Simulation summary

As2CsInZn in No. 12 | HSE06+D3 | calculated bandgap energy 0.89 eV
CsGaSBr2 in P-1 | HSE06 | calculated bandgap energy 4.37 eV
Be2MgO8V2 in No. 147 | HSE06 | calculated bandgap energy 5.01 eV
orthorhombic Sb2Se3 | HSE06 | calculated bandgap energy 1.41 eV; vs measured: band gap = 1.2 eV (orthorhombic, 0 K, approximate)